DFT results

formula, space group, theory, remark, result, observed
Rb5PdO2I, P4/mmm, hybrid DFT (HSE06), -, calculated least direct gap 1.53 eV; calculated band gap with spin-orbit coupling 1.36 eV; calculated least direct gap with spin-orbit coupling 1.49 eV, -
SrSn(PO4)2, C2/c, GW (G0W0@r2SCAN), -, calculated least direct gap 7.47 eV; quasiparticle weight at valence top 0.80; quasiparticle weight at conduction bottom 0.85; calculated band gap with spin-orbit coupling 7.27 eV; calculated least direct gap with spin-orbit coupling 7.47 eV, "SrSn(PO4)2 (phase not stated): optical gap = 3.76 eV (UV absorption edge, UV-Vis absorption)"
C26H26Br2N4O2, P-1, hybrid DFT (HSE06), -, calculated least direct gap 1.86 eV; calculated band gap with spin-orbit coupling 1.86 eV, -
C14H18I2N2P2, P21, hybrid DFT (HSE06), -, calculated least direct gap 2.80 eV; calculated band gap with spin-orbit coupling 2.61 eV; calculated least direct gap with spin-orbit coupling 2.67 eV, -
CaNi2F6, P-31m, GW (G0W0@r2SCAN), -, calculated least direct gap 7.62 eV; calculated band gap with spin-orbit coupling 7.37 eV; distance between the two spins' valence tops 0.58 eV; distance between the two spins' conduction bottoms 0.21 eV; quasiparticle weight at valence top 0.75; quasiparticle weight at conduction bottom 0.87, -
Na2H2P2O7·6H2O, C2/c, hybrid DFT (HSE06), -, calculated least direct gap 7.32 eV; calculated band gap with spin-orbit coupling 7.32 eV, -
LaAs5, P21/m, DFT (r2SCAN), -, calculated least direct gap 0.46 eV, -
magnesium gallium sulfide (MgGa2S4), I-42m, hybrid DFT (HSE06), -, calculated least direct gap 3.24 eV; calculated band gap with spin-orbit coupling 3.22 eV, -
DyAl3C3, P63/mmc, hybrid DFT (HSE06), 4f levels left out, calculated least direct gap 1.54 eV, -
C7H12O2, P21, hybrid DFT (HSE06), -, calculated least direct gap 6.69 eV; calculated band gap with spin-orbit coupling 6.69 eV, -
Fr2CeCuCl6, Fm-3m, hybrid DFT (HSE06), -, calculated least direct gap 3.93 eV, -
HfTiSe4, C2/m, hybrid DFT (HSE06), -, calculated least direct gap 0.46 eV; calculated band gap with spin-orbit coupling 0.27 eV; calculated least direct gap with spin-orbit coupling 0.27 eV, -
KAgBiCl6, C2, hybrid DFT (HSE06), -, calculated least direct gap 1.53 eV; calculated band gap with spin-orbit coupling 1.48 eV, -
RbPbMn2Br8, P-3, hybrid DFT (HSE06), -, calculated least direct gap 0.29 eV, -
titanite-type CaSi2O5, C2/c, hybrid DFT (HSE06), -, calculated least direct gap 7.19 eV; calculated band gap with spin-orbit coupling 6.96 eV, -
V2O(PO4)2, Pnma, hybrid DFT (HSE06), -, calculated least direct gap 2.58 eV, -
Ba3Mn2O6, I4/mmm, hybrid DFT (HSE06), -, calculated least direct gap 0.62 eV, -
In5Cl4F3, C2/m, hybrid DFT (HSE06), -, calculated least direct gap 2.55 eV; calculated band gap with spin-orbit coupling 2.47 eV, -
CsIn2I3, C2/c, r2SCAN+rVV10, -, calculated least direct gap 2.27 eV; calculated band gap with spin-orbit coupling 2.19 eV, -
RbGeIBr2, P21/m, hybrid DFT (HSE06), -, calculated least direct gap 3.44 eV; calculated band gap with spin-orbit coupling 3.24 eV; calculated least direct gap with spin-orbit coupling 3.33 eV, -
Cs3PbMn2Br9, P-3m1, hybrid DFT (HSE06), -, calculated least direct gap 4.01 eV; calculated band gap with spin-orbit coupling 3.11 eV, -
NbPS6, I41/acd, r2SCAN+rVV10, -, calculated least direct gap 0.65 eV, -
Cs3InO3, P21/c, r2SCAN+rVV10, -, calculated least direct gap 2.82 eV, -
Na5MnZr2F15, Cmcm, hybrid DFT (HSE06), -, calculated least direct gap 5.55 eV, -